In3NP2 (space group No. 44), substitutional selenium impurity at the phosphorus site (Se_P), 1 in 10 by r2SCAN+SOC (remark: doubtful: it includes the strain energy of another functional's geometry) => energy of substitution -0.3 eV
Cs4H3Br (space group No. 47) by MS2 (remark: doubtful) => hole effective mass mh* harmonically averaged over directions 1.074 m_e